Computed values

| compound | symmetry | system | theory | computed E_gap [eV] |
|---|---|---|---|---|
| Sr4Sb2O | I4mm | +2% uniaxial strain along [001] | GGA-PBEsol | 0.93 |
| CuSr | R-3m | -3% uniaxial strain along [0001], other dimensions held | GGA-PBEsol | 0.00 |